Calculated properties

monoclinic SrPb5Te6 (space group C2/m, no. 12) was studied in r2SCAN+rVV10, where its DOS-weighted average of E − E_VBM over occupied Te 5p states equals -1.74 eV.

Within r2SCAN+rVV10, orthorhombic RbCeCuSe3 (space group Cmcm, no. 63) is found to have a DOS-weighted average of E − E_VBM over occupied Cu 3d states of -1.73 eV, a Se 4p orbital occupancy per atom of 4.7 and a DOS-weighted average of E − E_VBM over occupied Se 4p states of -2.10 eV.

monoclinic Rb2SiTe2Se (space group C2/m, no. 12) was studied in r2SCAN+rVV10, where its DOS-weighted average of E − E_VBM over occupied Te 5p states equals -1.09 eV, its Se 4p orbital occupancy per atom equals 4.6 and its DOS-weighted average of E − E_VBM over occupied Se 4p states equals -2.73 eV.

monoclinic SrCu2GeS4 (space group C2, no. 5) was studied in DFT (r2SCAN), where its DOS-weighted average of E − E_VBM over occupied S 3p states equals -3.81 eV.

orthorhombic Ag2MgGeS4 (space group Pmn21, no. 31) was studied in DFT (r2SCAN), where its DOS-weighted average of E − E_VBM over occupied S 3p states equals -3.04 eV.

Within r2SCAN+U, monoclinic ordered PuBr0.5Cl2.5 (space group Pm, no. 6) is found to have a DOS-weighted average of E − E_VBM over occupied Cl 3p states of -2.76 eV.

Within r2SCAN+U, CsMnPuCl6 (space group P312) is found to have a DOS-weighted average of E − E_VBM over occupied Pu 5f states of -0.55 eV, a Cl 3p orbital occupancy per atom of 5.5 and a DOS-weighted average of E − E_VBM over occupied Cl 3p states of -2.77 eV.

Within DFT (r2SCAN), tetragonal AgBiS2 (silver bismuth sulphide) (space group I41/amd, no. 141) is found to have a DOS-weighted average of E − E_VBM over occupied S 3p states of -3.27 eV.